Calculated properties

Calculations on a Ga atom (with a share of the trapped electrons; neighbours O at 1.90, 1.91 and 1.92 Å; nearest metal In at 2.68 Å; 2.62 Å from the defect) at an O vacancy holding one H (charge -1; as H on metal; the missing O was bonded to 3 Ga; nearest metals Ga at 2.0 Å, Ga at 2.0 Å, Ga at 2.6 Å, In at 3.2 Å and Ga at 3.3 Å) in indium gallium oxide (amorphous, 1 In per 2 Ga) with LAK on r²SCAN geometries (remark: such values missed their lab check; a learned potential made the glass; metals trap two of the electrons, and in HSE06 such forms are almost never as stable as charge +1) yield a quadrupole coupling C_Q of ⁷¹Ga of -14.0 MHz and a field-gradient asymmetry η of 0.30.
Calculations on the Mo impurity in the coherent twin boundary (Σ3 [1-10](111) symmetric tilt) of FCC Ir (substituting for Ir, 1.3 solute atoms per nm²) with PBEsol + spin-orbit coupling + Landauer transport (remark: the same calculation in r2SCAN missed its lab check on pure metals' clean boundaries; may not be converged) yield a specific resistance added to the clean boundary's of 0.062 fΩ m², a specific resistance of 0.199 fΩ m², a mean electron reflection probability of 26.5 % and a Landauer conductance per area of 1.333 ×10¹⁵ S/m².
Calculations on the reaction Zn-O + H2 → Zn-H + H-O of one molecule with one Zn-O bond in non-crystalline Zn$_{2}$SiO$_{4}$ (at one 2.01 Å bond picked for a low product, with the attacked Zn bonded to 5 O, and the leaving O to 1 Si and 2 Zn at angles of 95° and 140° to the bond) with r²SCAN on r²SCAN+rVV10 geometries (remark: the same calculation in r2SCAN+rVV10 missed its lab check on reaction energies; a learned potential made the glass; other bonds change too; the search is unsure in glasses with a metal; reducing the cations instead may be far more favourable) yield a reaction energy (from the free gas and the empty glass, negative if favourable) of -0.53 eV.
With LAK on r²SCAN geometries, we obtain for an O atom (bonded to 2 In and 2 Zn; to 1 In and 3 Zn without the defect; 2.56 Å from the defect) at an O vacancy holding two H (charge 0; as two H on metals; the missing O was bonded to 1 In and 2 Zn; nearest metals Zn at 1.9 Å, In at 2.1 Å, Zn at 2.1 Å, Zn at 2.8 Å and Zn at 3.0 Å) in amorphous phase of In-Ga-Zn-O with 5:1:6 cation stoichiometry (remark: such values missed their lab check; a learned potential made the glass; includes a lasting rearrangement of the glass; the sign means little, as η is near 1) a quadrupole coupling C_Q of ¹⁷O of -1.50 MHz.
With HSE06, we obtain for substitutional As on the O site in baddeleyite (ZrO$_{2}$) (on the O site with 4 Zr neighbours at a mean 2.21 Å, net spin 0 μB at charge +5 and 1 μB at charge +4, in a metastable form at charge +5) (remark: it has rearranged away from the named sites; one charge is never the lowest (negative U); an unsure charge correction; the carrier changes its orbital on the way; one vibration describes it poorly; the host also self-traps holes; such barriers missed their lab check, and real ones can be far lower) a classical capture barrier from the configuration-coordinate curves (hole capture at charge +4) of 0.02 eV and a Marcus capture barrier (hole capture at charge +4) of 0.01 eV.
With PBE0-D3(BJ)/SMD//B3LYP-D4, we obtain for the SiF$_{3}$-OSiH$_{3}$ + H2O Si-O bond-cleavage step in water with CH3COOH help, on a cluster model of SiO$_{2}$ (3 further explicit waters, etchant at 1 mol/L, associative path) (remark: this method missed its lab check; no saddle was found, so a constrained structure stands in for it) a Gibbs energy of the first transition state relative to the separated reactants (Si-O forms, 25 °C) of 29.4 kJ/mol.
Calculations on the gas-phase oxidative addition Mo(EtCp)2 + CH3CH2I → Mo(C2H5)(EtCp)2I with transition-state theory with Eckart tunneling on ωB97M-V//ωB97X-D3(BJ) (remark: this method missed its lab check on rates; needs a change of spin, so may be far slower; may be far slower at low pressure; a path in another spin may be far faster; backside and radical paths weren't searched) yield a log10 of the rate constant in cm³ molecule⁻¹ s⁻¹ (100 °C, singlet path, high-pressure limit) of -26.7, a log10 of the rate constant in cm³ molecule⁻¹ s⁻¹ (200 °C, singlet path, high-pressure limit) of -24.7, a log10 of the rate constant in cm³ molecule⁻¹ s⁻¹ (300 °C, singlet path, high-pressure limit) of -23.4 and a log10 of the rate constant in cm³ molecule⁻¹ s⁻¹ (400 °C, singlet path, high-pressure limit) of -22.4.
With PBEsol ΔSCF on HSE06 geometries, we obtain for an Al atom (bonded to 5 O at 1.75 to 1.98 Å; 2.5 Å from the defect's centre; 2.0 Å into the amorphous Al2O3 from the interface) at an O vacancy with added 2 H (charge +2; 1.0 Å into the amorphous Al2O3 from the interface) in a stack of Al2O3 on Si(001) (remark: atoms' shifts narrowly missed their lab check; one small model of the interface; includes a wider rearrangement of the stack; the passivant doesn't stay bonded at the defect; the frozen core made Al's shifts 12% off in test molecules) a core-level Al 2p binding-energy shift (relative to the same atom without the defect) of 0.29 eV, an initial-state part of the Al 2p shift (relative to the same atom without the defect) of 0.40 eV and a final-state (screening) part of the Al 2p shift (relative to the same atom without the defect) of -0.11 eV.
With PBEsol on HSE06 geometries, we obtain for the complex formed by substitutional Li on the Ga site and substitutional Al on the Ga site in GaN (charge 0, spin 1, about C1 symmetry, nucleus: N with 3 Ga at 1.89 to 1.91 Å and 1 Li at 1.92 Å, 3.4 Å from the atom with the most spin) an isotropic ¹⁴N hyperfine coupling a of 2.33 MHz, an axial ¹⁴N hyperfine coupling b (A∥ = a + 2b) of 2.24 MHz, a quadrupole coupling eQVzz/h of ¹⁴N of -1.55 MHz and a net spin on the atom (in its Voronoi cell) of 0.111 electrons.
With PBEsol on HSE06 geometries, we obtain for substitutional Fe on the La site in hexagonal La$_{2}$O$_{3}$ (P-3m1) (charge +2, spin 7/2, about Cs symmetry, nucleus: O with 1 Fe at 1.91 Å and 3 La at 2.61 to 2.85 Å, 1.91 Å from the atom with the most spin) (remark: not a gapped ground state in this method) an isotropic ¹⁷O hyperfine coupling a of -9.14 MHz, an axial ¹⁷O hyperfine coupling b (A∥ = a + 2b) of 3.01 MHz, a quadrupole coupling eQVzz/h of ¹⁷O of 0.92 MHz and a net spin on the atom (in its Voronoi cell) of 0.578 electrons.
Calculations on an O atom (bonded to 2 In and 2 Zn; 2.82 Å from the defect) at an O vacancy holding two H (charge +2; as one H on metal and a hydroxyl; the missing O was bonded to 4 In; nearest metals In at 2.2 Å, In at 2.2 Å, In at 2.5 Å, Zn at 3.0 Å and In at 3.1 Å) in amorphous phase of In-Ga-Zn-O with 2:1:3 cation stoichiometry with r2SCAN (remark: such values missed their lab check; a learned potential made the glass; includes a lasting rearrangement of the glass) yield a quadrupole coupling C_Q of ¹⁷O of 2.72 MHz and a field-gradient asymmetry η of 0.45.
Calculations on an O atom (of a hydroxyl; neighbours Ga at 1.85 Å (which has 4 O), Ga at 2.10 Å (5 O), In at 2.37 Å (5 O); H at 1.014 Å; 1.01 Å from the defect) at interstitial H (charge -1; as a hydroxyl; nearest metals Ga at 2.2 Å, Ga at 2.7 Å, Ga at 2.7 Å, Ga at 2.8 Å and In at 3.0 Å) in amorphous phase of In-Ga-Zn-O with 1:4:1 cation stoichiometry with LAK on r²SCAN geometries (remark: such values missed their lab check; a learned potential made the glass; metals trap two of the electrons, and in HSE06 such forms are almost never as stable as charge +1; includes a lasting rearrangement of the glass) yield a quadrupole coupling C_Q of ¹⁷O of 4.71 MHz and a field-gradient asymmetry η of 0.69.
Calculations on the transition state for the gas-phase protolysis reaction BH$_{2}$Br + H$_{2}$ → BH$_{3}$ + HBr (singlet path) with ωB97X-D3(BJ) yield a magnitude of the imaginary frequency of 640 cm-1, a B-H distance (additional bond between the two reactants) of 1.50 Å, a B-H Mayer bond order (additional bond between the two reactants) of 0.18 and a total Hirshfeld charge on the first reactant's atoms of -0.10 e.
Calculations on bilayer WSSe along the AbA BcB → AbA CaC sliding path (bottom layer S-W-Se, top layer Se-W-S, read upward) (under a vertical pressure of 4 GPa, sites lettered from the bottom, anions in capitals) with LDA (remark: the same calculation in r2SCAN+rVV10 missed its lab check) yield a width of a shear domain wall (Frenkel-Kontorova model) of 2.54 nm.
Calculations on the aqueous cleavage of the Si-O bond of Si(OH)3-OSi(CH3)3 (a cluster model of a silylated oxide or low-k film) by HF2⁻ (3 further explicit waters, etchant at 1 mol/L, associative path) with ωB97M-V/C-PCM//B3LYP-D4 (remark: this method missed its lab check; in ωB97M-V/SMD it lies below a neighboring minimum, so is no barrier from that side) yield a Gibbs energy of the second transition state relative to the separated reactants (Si-O breaks, 25 °C) of 45.1 kJ/mol.
With r2SCAN, we obtain for hexagonal GaN (P63mc) in which Zr substitutes for 1.39% of the Ga (dopant concentration 6.1×10²⁰ cm⁻³) (periodic array of neutral dopants, at the undoped r2SCAN lattice, no spin-orbit coupling) (remark: not checked against measurements) a mean energy of the Zr d level in the conduction band (above the valence band edge) of 4.17 eV, a bottom of the Zr d level in the conduction band (above the valence band edge) of 3.90 eV, a top of the Zr d level in the conduction band (above the valence band edge) of 4.77 eV, a filling of the Zr d level in the conduction band of 0.0 % and a share on Zr of the Zr d level in the conduction band of 52 %.